r2SCAN ΔSCF run on InGaZnO4 in the amorphous phase, O atom (of those within 4 Å) whose 1s level changes most at an O vacancy holding one H (charge -1; with two electrons trapped on metals) (remark: not checked against measurements; a learned potential made the glass; without the cell's charged background, about 0.2 eV higher per unit of positive charge; some sites may ionize in a larger cell; some sites aren't minima in HSE06; some sites include a lasting rearrangement of the glass; most sites are probably less stable than at charge +1) finished: core-level O 1s binding-energy shift (relative to its element's mean in the defect-free film, mean over 47 sites) = -0.44 eV, core-level O 1s binding-energy shift (relative to its element's mean in the defect-free film, lowest of 47 sites) = -1.25 eV, core-level O 1s binding-energy shift (relative to its element's mean in the defect-free film, highest of 47 sites) = 0.90 eV, core-level O 1s binding-energy shift (relative to its element's mean in the defect-free film, mean over the 4 sites where it's bonded to 2 Ga and 1 Zn) = -0.18 eV, core-level O 1s binding-energy shift (relative to its element's mean in the defect-free film, mean over the 4 sites where it's bonded to 1 Ga and 2 Zn) = -0.67 eV, core-level O 1s binding-energy shift (relative to its element's mean in the defect-free film, mean over the 8 sites where it's bonded to 2 In and 1 Ga) = -0.29 eV